Task: estimate the r²SCAN+U result for monoclinic TaVO4 (space group P2/c, no. 13).
Answer: vibrational free energy (50 K) 72 meV/atom, vibrational free energy (100 K) 71 meV/atom, vibrational free energy (200 K) 63 meV/atom, vibrational free energy (298 K) 49 meV/atom, vibrational free energy (600 K) -29 meV/atom and vibrational free energy (1000 K) -188 meV/atom